Q: What does PBE0-D3(BJ)//ωB97X-D3(BJ) give for neutral loss of NH2 on electron ionization of gaseous SeBr(NH2) (products: SeBr⁺ + NH2 + 2 e⁻) (remark: not checked against measurements)?
A: The thermochemical threshold E_th(0 K) is 11.57 eV.

Task: estimate the r2SCAN meta-GGA result for Ti substituting for Sc (TiSc) in ordered Sc0.125Al0.875N (Cm) (chemically ordered alloy).
Answer: Bader charge of the Ti atom in charge state +1 2.05 e, Bader charge of the Ti atom in charge state 0 1.79 e and Bader charge of the Ti atom in charge state -1 1.48 e

Task: estimate the ωB97M-V//ωB97X-D3(BJ) result for the gas-phase dissociation ZrCp(NMe2)⁺ (rearranged) → Zr(NMe2)⁺ (rearranged) + Cp (remark: not checked against measurements).
Answer: energy of dissociation at 0 K 4.94 eV

Q: What does RPBE//rev-vdW-DF2 give for the reaction CCC(C)O* → CCO* + C2* on Mo(321) (remark: not checked against measurements)?
A: The reaction energy with each species adsorbed separately is -0.56 eV.